Simulation summary

rev-vdW-DF2//r2SCAN+rVV10 run on a-SiO₂ slab with a trimethylsilyloxy surface density of 2.1/nm² and a surface OH density of 2.1/nm², etch step (*O)3Si(OSi(CH3)3) + HF(g) + NH3(g) → (*O)2SiF(OSi(CH3)3) + *OH + NH3(g) (HF breaking the Si-O back bond, with NH3 as the proton's relay), Si center with Si-O distances of 1.59, 1.61, 1.65 and 1.65 Å before reaction, 1.61 Å bond cleaved, 1.45 nm² simulation cell (remark: r2SCAN+rVV10 missed its lab check on barriers; one patch of a glass that a learned potential made; one site of one small amorphous model) finished: activation barrier (from the adsorbed state) = 0.88 eV, transition-state energy (relative to the separated reactants) = -0.57 eV, reverse barrier (from the adsorbed products) = 0.21 eV